* strontium magnesium niobate (No. 164): r2SCAN net moment 0.00 μB per atom
* Zn2SiTe4 (I-42m): HSE06 theoretical least direct gap 2.30 eV, theoretical band gap with spin-orbit coupling 1.67 eV
* Y2ThPd (No. 62): r2SCAN density 7.47 g/cm³, energy above competing phases 56 meV/atom, cohesive energy 4.99 eV/atom, states at Fermi level 1.21 per eV per atom
* AlZr4N3 (No. 194): r2SCAN plasma energy in r2SCAN 2.58 eV, resistivity at 300 K of a square wire 8 nm wide in r2SCAN 79.3 μΩ cm, phonon-limited resistivity at 77 K by Ziman's formula 5.60 μΩ cm, Drude lifetime of the electrons at 300 K in r2SCAN 11.5 fs, rise of the phonon-limited resistivity with temperature at 300 K in r2SCAN 0.438 % per K, ratio of the highest to the lowest resistivity by direction in r2SCAN 1.15